First-principles data

amorphous InGaZnO4, Ga atom (bonded to 4 O; 3.05 Å from the defect) at interstitial H (charge -1; as H on metal; nearest metals Ga at 1.8 Å, In at 2.0 Å, Ga at 2.9 Å, In at 2.9 Å and In at 3.0 Å) by DFT (r2SCAN) (remark: such values missed their lab check; a learned potential made the glass; usually not the lowest form at this charge) → ⁷¹Ga QCC (C_Q) 22.4 MHz, asymmetry ηQ of the quadrupole coupling tensor 0.19